When [VOF(OH)2(H2O)]⁻ in aqueous solution (trigonal bipyramid, multiplicity 2) is calculated with B3LYP-D4/C-PCM with 12 explicit outer waters, the average V–F bond length is 1.912 Å, the V–oxo bond length (avg.) is 1.609 Å, the mean V–OH bond distance is 1.932 Å, the V–water bond distance (avg.) is 2.071 Å, the hydrogen-bond number NHB (donor: solute, acceptor: outer waters) is 3 and the number of solute–outer water hydrogen bonds with the solute as acceptor is 5.